Computed values

Crystal & Space group & Method & Result \\
\hline
Ba$_7$SrCu$_7$CoO$_{24}$ & R3m, No. 160 & r2SCAN & number of electrons in occupied 2p states per O atom 5.0; barycentre of the filled part of the O 2p band referenced to the Fermi energy -2.03 eV \\
Y$_3$PdIn$_2$Al$_3$ & P$\bar{6}$2m, No. 189 & r2SCAN & number of electrons in occupied 4d states per Y atom 2.1; barycentre of the filled part of the Y 4d band referenced to the Fermi energy -2.13 eV; number of electrons in occupied 4d states per Pd atom 9.2; barycentre of the filled part of the Pd 4d band referenced to the Fermi energy -3.85 eV; number of electrons in occupied 5s states per In atom 1.0; barycentre of the filled part of the In 5s band referenced to the Fermi energy -6.21 eV \\
CrSiSe$_3$ & R$\bar{3}$, No. 148 & r2SCAN+rVV10 & number of electrons in occupied 3d states per Cr atom 4.7; mean energy of the filled chromium 3d states measured from the valence band edge -1.83 eV; number of electrons in occupied 3p states per Si atom 2.4; number of electrons in occupied 4p states per Se atom 4.5; mean energy of the filled selenium 4p states measured from the valence band edge -2.55 eV \\
RbO$_2$H$_2$F & P$\bar{4}$2$_1$m, No. 113 & r2SCAN & number of electrons in occupied 2p states per F atom 5.7; mean energy of the filled fluorine 2p states measured from the valence band edge -1.88 eV \\
MgZr$_2$Ta & Pmmm, No. 47 & r2SCAN & number of electrons in occupied 4d states per Zr atom 3.3; barycentre of the filled part of the Zr 4d band referenced to the Fermi energy -1.50 eV; number of electrons in occupied 5d states per Ta atom 4.0; barycentre of the filled part of the Ta 5d band referenced to the Fermi energy -1.51 eV \\
ScWCr$_4$ & F$\bar{4}$3m, No. 216 & r2SCAN & number of electrons in occupied 3d states per Sc atom 1.9; barycentre of the filled part of the Sc 3d band referenced to the Fermi energy -2.02 eV; number of electrons in occupied 5d states per W atom 4.9; barycentre of the filled part of the W 5d band referenced to the Fermi energy -2.31 eV; number of electrons in occupied 3d states per Cr atom 5.2; barycentre of the filled part of the Cr 3d band referenced to the Fermi energy -2.03 eV \\
AgSc$_3$N & Imma & r2SCAN & number of electrons in occupied 3d states per Sc atom 1.8; barycentre of the filled part of the Sc 3d band referenced to the Fermi energy -1.83 eV; number of electrons in occupied 4d states per Ag atom 9.7; barycentre of the filled part of the Ag 4d band referenced to the Fermi energy -5.11 eV; number of electrons in occupied 2p states per N atom 4.3; barycentre of the filled part of the N 2p band referenced to the Fermi energy -4.03 eV \\
Y$_3$Ni$_4$Ga$_4$ & Immm, No. 71 & r2SCAN & number of electrons in occupied 4p states per Ga atom 2.5; barycentre of the filled part of the Ga 4p band referenced to the Fermi energy -2.60 eV \\
ScPd2Si & Pnma & r2SCAN & number of electrons in occupied 3d states per Sc atom 1.7; barycentre of the filled part of the Sc 3d band referenced to the Fermi energy -2.40 eV; number of electrons in occupied 4d states per Pd atom 9.3; barycentre of the filled part of the Pd 4d band referenced to the Fermi energy -3.87 eV; number of electrons in occupied 3p states per Si atom 3.1; barycentre of the filled part of the Si 3p band referenced to the Fermi energy -3.88 eV \\
scandium(III) telluride (Sc$_2$Te$_3$) & Fdd2, No. 43 & r2SCAN+rVV10 & number of electrons in occupied 3d states per Sc atom 1.7; mean energy of the filled scandium 3d states measured from the valence band edge -2.30 eV; number of electrons in occupied 5s states per Te atom 1.8; mean energy of the filled tellurium 5s states measured from the valence band edge -10.83 eV; number of electrons in occupied 5p states per Te atom 4.6; mean energy of the filled tellurium 5p states measured from the valence band edge -2.39 eV \\
TlNiCl$_3$ & P6$_3$/mmc, No. 194 & r2SCAN+U & number of electrons in occupied 6s states per Tl atom 2.0; mean energy of the filled thallium 6s states measured from the valence band edge -2.87 eV; number of electrons in occupied 6p states per Tl atom 0.7; number of electrons in occupied 3d states per Ni atom 8.3; mean energy of the filled nickel 3d states measured from the valence band edge -2.95 eV; number of electrons in occupied 3p states per Cl atom 5.5 \\
SrCu$_3$Zn & Imma, No. 74 & r2SCAN & number of electrons in occupied 3d states per Cu atom 9.8; barycentre of the filled part of the Cu 3d band referenced to the Fermi energy -3.12 eV; number of electrons in occupied 3d states per Zn atom 10; barycentre of the filled part of the Zn 3d band referenced to the Fermi energy -7.47 eV \\
CaFe4As3 & Pnma & r2SCAN & number of electrons in occupied 3d states per Fe atom 6.7; barycentre of the filled part of the Fe 3d band referenced to the Fermi energy -3.03 eV; number of electrons in occupied 4s states per As atom 1.7; barycentre of the filled part of the As 4s band referenced to the Fermi energy -11.79 eV; number of electrons in occupied 4p states per As atom 4.2; barycentre of the filled part of the As 4p band referenced to the Fermi energy -3.88 eV \\
BiAlCrO$_6$ & P4$_2$nm, No. 102 & r2SCAN & number of electrons in occupied 3d states per Cr atom 3.9; mean energy of the filled chromium 3d states measured from the valence band edge -2.98 eV; number of electrons in occupied 2p states per O atom 5.0; mean energy of the filled oxygen 2p states measured from the valence band edge -3.18 eV \\
Mg$_5$Pd$_2$Ga$_5$ & C2/m, No. 12 & r2SCAN & number of electrons in occupied 4d states per Pd atom 9.4; barycentre of the filled part of the Pd 4d band referenced to the Fermi energy -3.85 eV; number of electrons in occupied 4s states per Ga atom 1.4; barycentre of the filled part of the Ga 4s band referenced to the Fermi energy -6.51 eV; number of electrons in occupied 4p states per Ga atom 2.8; barycentre of the filled part of the Ga 4p band referenced to the Fermi energy -3.12 eV \\
Ca$_2$Cu$_3$AlSi$_4$ & P$\bar{4}$m2, No. 115 & r2SCAN & number of electrons in occupied 3d states per Cu atom 9.7; barycentre of the filled part of the Cu 3d band referenced to the Fermi energy -3.88 eV; number of electrons in occupied 3p states per Al atom 2.3; barycentre of the filled part of the Al 3p band referenced to the Fermi energy -4.64 eV; number of electrons in occupied 3p states per Si atom 3.4; barycentre of the filled part of the Si 3p band referenced to the Fermi energy -3.35 eV \\
WFe$_2$Ni$_9$ & P4/mmm, No. 123 & r2SCAN & number of electrons in occupied 5d states per W atom 5.1; barycentre of the filled part of the W 5d band referenced to the Fermi energy -4.10 eV; number of electrons in occupied 3d states per Fe atom 6.5; barycentre of the filled part of the Fe 3d band referenced to the Fermi energy -3.95 eV; number of electrons in occupied 3d states per Ni atom 8.8; barycentre of the filled part of the Ni 3d band referenced to the Fermi energy -2.53 eV \\
AgCd$_2$GaSe$_4$ & I$\bar{4}$2m, No. 121 & r2SCAN+rVV10 & number of electrons in occupied 4d states per Ag atom 9.9; mean energy of the filled silver 4d states measured from the valence band edge -2.99 eV; number of electrons in occupied 4d states per Cd atom 10; mean energy of the filled cadmium 4d states measured from the valence band edge -8.20 eV; number of electrons in occupied 4s states per Ga atom 1.0; mean energy of the filled gallium 4s states measured from the valence band edge -7.63 eV \\
ScCrPt$_6$ & P4/mmm, No. 123 & r2SCAN & number of electrons in occupied 3d states per Sc atom 1.9; barycentre of the filled part of the Sc 3d band referenced to the Fermi energy -3.20 eV; number of electrons in occupied 3d states per Cr atom 4.9; barycentre of the filled part of the Cr 3d band referenced to the Fermi energy -1.87 eV; number of electrons in occupied 5d states per Pt atom 8.9; barycentre of the filled part of the Pt 5d band referenced to the Fermi energy -3.51 eV \\
La2Ga3Ge & Fmmm & r2SCAN & number of electrons in occupied 5d states per La atom 2.1; barycentre of the filled part of the La 5d band referenced to the Fermi energy -1.89 eV; number of electrons in occupied 4f states per La atom 0.1; barycentre of the filled part of the La 4f band referenced to the Fermi energy -1.73 eV; number of electrons in occupied 4s states per Ga atom 1.0; barycentre of the filled part of the Ga 4s band referenced to the Fermi energy -7.06 eV \\
Ca$_2$Rh$_5$InSi$_2$ & P4/mbm, No. 127 & r2SCAN & number of electrons in occupied 3p states per Si atom 2.8; barycentre of the filled part of the Si 3p band referenced to the Fermi energy -4.19 eV \\
RbCuSb$_2$Se$_4$·H$_2$O & Pnma, No. 62 & r2SCAN & number of electrons in occupied 4p states per Se atom 4.6; mean energy of the filled selenium 4p states measured from the valence band edge -2.88 eV \\
Au$_4$GaBi$_5$ & C2/m, No. 12 & r2SCAN+rVV10 & number of electrons in occupied 6s states per Bi atom 1.9; barycentre of the filled part of the Bi 6s band referenced to the Fermi energy -10.98 eV; number of electrons in occupied 6p states per Bi atom 3.1; barycentre of the filled part of the Bi 6p band referenced to the Fermi energy -3.00 eV \\
ScGa & Cmmm, No. 65 & r2SCAN & number of electrons in occupied 3d states per Sc atom 1.9; barycentre of the filled part of the Sc 3d band referenced to the Fermi energy -1.77 eV; number of electrons in occupied 4s states per Ga atom 1.2; barycentre of the filled part of the Ga 4s band referenced to the Fermi energy -6.65 eV; number of electrons in occupied 4p states per Ga atom 2.4; barycentre of the filled part of the Ga 4p band referenced to the Fermi energy -2.64 eV \\
Y3SbO7 & P-1 & r2SCAN & number of electrons in occupied 2p states per O atom 5.0; mean energy of the filled oxygen 2p states measured from the valence band edge -1.86 eV \\
monoclinic KAuCl3 & P2_1/c & r2SCAN+rVV10 & number of electrons in occupied 3p states per K atom 6.0; mean energy of the filled potassium 3p states measured from the valence band edge -12.45 eV; number of electrons in occupied 5d states per Au atom 9.3; mean energy of the filled gold 5d states measured from the valence band edge -3.23 eV; number of electrons in occupied 3p states per Cl atom 5.5; mean energy of the filled chlorine 3p states measured from the valence band edge -2.74 eV \\
B2 cobalt aluminide & - & r2SCAN & number of electrons in occupied 3d states per Co atom 8.1; barycentre of the filled part of the Co 3d band referenced to the Fermi energy -2.09 eV; number of electrons in occupied 3p states per Al atom 2.3; barycentre of the filled part of the Al 3p band referenced to the Fermi energy -4.48 eV \\
ScAgIn & P-62m & r2SCAN & number of electrons in occupied 3d states per Sc atom 1.8; barycentre of the filled part of the Sc 3d band referenced to the Fermi energy -1.81 eV; number of electrons in occupied 4d states per Ag atom 9.7; barycentre of the filled part of the Ag 4d band referenced to the Fermi energy -5.62 eV; number of electrons in occupied 5s states per In atom 1.3; barycentre of the filled part of the In 5s band referenced to the Fermi energy -6.12 eV \\
YbCu4Al8 & I4/mmm & r2SCAN & number of electrons in occupied 5d states per Yb atom 2.5; barycentre of the filled part of the Yb 5d band referenced to the Fermi energy -3.49 eV; number of electrons in occupied 4f states per Yb atom 13.7; barycentre of the filled part of the Yb 4f band referenced to the Fermi energy -0.52 eV; number of electrons in occupied 3d states per Cu atom 9.7; barycentre of the filled part of the Cu 3d band referenced to the Fermi energy -4.32 eV \\
Ba$_2$Mg$_3$Ag$_2$ & C2/m, No. 12 & r2SCAN & number of electrons in occupied 5p states per Ba atom 6.0; barycentre of the filled part of the Ba 5p band referenced to the Fermi energy -14.13 eV; number of electrons in occupied 4d states per Ag atom 9.9; barycentre of the filled part of the Ag 4d band referenced to the Fermi energy -5.08 eV \\
CsNaTiS$_3$ & C2/c, No. 15 & r2SCAN+rVV10 & number of electrons in occupied 5p states per Cs atom 6.0; mean energy of the filled cesium 5p states measured from the valence band edge -7.46 eV; number of electrons in occupied 3d states per Ti atom 2.6; number of electrons in occupied 3p states per S atom 4.9; mean energy of the filled sulfur 3p states measured from the valence band edge -1.72 eV \\
Y$_6$CrSb$_2$ & P$\bar{6}$2m, No. 189 & r2SCAN+rVV10 & number of electrons in occupied 4d states per Y atom 2.1; barycentre of the filled part of the Y 4d band referenced to the Fermi energy -1.56 eV; number of electrons in occupied 3d states per Cr atom 4.9; barycentre of the filled part of the Cr 3d band referenced to the Fermi energy -1.83 eV; number of electrons in occupied 5s states per Sb atom 1.5; barycentre of the filled part of the Sb 5s band referenced to the Fermi energy -9.84 eV \\